Q: What does r²SCAN+rVV10 give for Cr2S3 (R-3m)?
A: The density of states effective mass for electrons is 6.2 m0, the CB effective density of states at 300 K is 3.9e+20 cm⁻³, the splitting between the lowest CB and the next like-spin CB is 0.00 eV, the hole effective mass is 1.9 m0, the density of states effective mass of holes is 5.3 m0 and the effective density of states in the valence band at 300 K is 3.1e+20 cm⁻³.

Q: What does r²SCAN+U give for LiAgMn2Cl6 (R3)?
A: The density of states effective mass for electrons is 0.41 m0, the CB effective density of states at 300 K is 6.7e+18 cm⁻³, the splitting between the lowest CB and the next like-spin CB is 0.35 eV, the energy offset to the CBM of the other spin channel is 0.01 eV, the hole effective mass is 6.7 m0 and the density of states effective mass of holes is 4.7 m0.

Q: What does r²SCAN give for In3Y2 (Fdd2)?
A: The spectral reflectance R(λ) at 450 nm is 48 %, the spectral reflectance R(λ) at 550 nm is 51 %, the spectral reflectance R(λ) at 633 nm is 56 % and the spectral reflectance R(λ) at 650 nm is 55 %.

Q: What does r²SCAN give for PtY5Zn4 (P4/mmm)?
A: The imaginary part of the interband dielectric function at 0.5 eV is 36, the imaginary part of the interband dielectric function at 0.75 eV is 28, the imaginary part of the interband dielectric function at 1 eV is 24, the imaginary part of the interband dielectric function at 1.25 eV is 21, the imaginary part of the interband dielectric function at 1.5 eV is 19 and the imaginary part of the interband dielectric function at 2 eV is 14.

Q: What does r²SCAN+U give for K2BaV3F12 (C2/m)?
A: The saturation magnetic polarisation Js is 0.28 T and the spin polarisation at the Fermi level is 100 %.

Task: estimate the HSE06 result for Cs2HgP2S6 (R-3m).
Answer: calculated energy gap 0.00 eV

Task: estimate the r²SCAN result for ZrTaNb4 (C2/m) (remark: metallic, and in good metals electrons carry most of the heat).
Answer: B/G 6.29, longitudinal sound velocity vL 4.45 km s⁻¹, speed of sound (transverse waves) 1.61 km s⁻¹, average elastic wave velocity vm 1.83 km s⁻¹, characteristic Debye temperature Θ 205 K and lower limit of lattice thermal conductivity 0.60 W/mK

Q: What does r²SCAN give for BTiV2 (Cmcm)?
A: The Ti 3d partial density of states at the Fermi level per eV per Ti atom is 0.89, the V 3d partial density of states at the Fermi level per eV per V atom is 0.99 and the B 2p partial density of states at the Fermi level per eV per B atom is 0.18.